Calculated properties

| compound | symmetry | system | method | surface energy per unit area [J/m²] |
|---|---|---|---|---|
| VRhSb | F-43m | (110) surface plane, 4.2 Å film | SevenNet-0 (machine-learned potential) | 1.21 |
| Zr3C2 | R-3m | (11-20) surface plane, 8.3 Å film | GGA-PBEsol | 2.72 |